Simulation summary

| formula | symmetry | method | result |
|---|---|---|---|
| KMnBr<sub>3</sub> | Pnma | r2SCAN+U+rVV10 | band gap pressure coefficient -90.8 meV/GPa; calculated band gap volume deformation potential 2.23 eV; calculated V(∂E<sub>g</sub>^dir/∂V) 1.90 eV; logarithmic volume derivative of the magnetic moment 0.01; bulk modulus 24.5 GPa |
| Ba3GdTiS6 | R-3c | r2SCAN+rVV10 | m*<sub>h</sub>,∥c 1.2 m0 |
| SrLa<sub>2</sub>In<sub>6</sub> | P6/mmm | r²SCAN | interband ε<sub>2</sub> at 0.5 eV 47; interband ε<sub>2</sub> at 0.75 eV 30; interband ε<sub>2</sub> at 1 eV 24; interband ε<sub>2</sub> at 1.25 eV 24; interband ε<sub>2</sub> at 1.5 eV 30; interband ε<sub>2</sub> at 2 eV 17 |
| LaYMg<sub>4</sub> | F-43m | r²SCAN | small-sphere absorption in water over the 400–700 nm range 23 μm²/μm³; small-sphere absorption in water over the 700–1350 nm range 5.4 μm²/μm³ |
| Rb2PbCdCl6 | Fm-3m | r2SCAN+rVV10 | electron effective mass 0.35 m0 |
| C<sub>7</sub>H<sub>7</sub>NO<sub>6</sub>Sr | P-1 | r2SCAN+rVV10 | band gap pressure coefficient -49.3 meV/GPa; calculated band gap volume deformation potential 1.30 eV; calculated V(∂E<sub>g</sub>^dir/∂V) 1.15 eV; bulk modulus 26.3 GPa |
| La<sub>6</sub>Ti<sub>3</sub>S<sub>14</sub> | P3 | r²SCAN | band gap pressure coefficient -3.1 meV/GPa; calculated band gap volume deformation potential 0.19 eV; calculated V(∂E<sub>g</sub>^dir/∂V) 0.19 eV; logarithmic volume derivative of the magnetic moment 0.20; bulk modulus 62.5 GPa |
| Y<sub>4</sub>RhAg | F-43m | r²SCAN | shear modulus of elasticity 24.7 GPa; tensile modulus 65.3 GPa; Poisson's ratio ν 0.32; theoretical density 6.12 g cm⁻³; bulk modulus 61.6 GPa; elastic anisotropy (universal index) 0.01 |
| Ba<sub>2</sub>AgIrO<sub>6</sub> | Fm-3m | r²SCAN | 2p orbital population per O atom (occupied states) 5.0; occupied O 2p band centre relative to E<sub>F</sub> -2.75 eV |
| Sc2MgPd4Ga | R-3m | r²SCAN | unscreened Drude plasma energy 5.60 eV; lowest-energy plasmon 12.13 eV; −Re(ε)/Im(ε) at a wavelength of 633 nm 0.51; percentage of solar radiation absorbed by an opaque slab 36 %; visible light transmittance of a 10 nm film 50 %; spectral width of the hyperbolic regime 0.00 eV |
| Y<sub>6</sub>ScPd<sub>3</sub> | Cmc2<sub>1</sub> | r²SCAN | calculated energy band gap 0.00 eV |
| ordered Hf<sub>0.5</sub>Zr<sub>1.5</sub>Si | Fmm2 | r²SCAN | mean interband ε″ (800–2500 nm) 30 |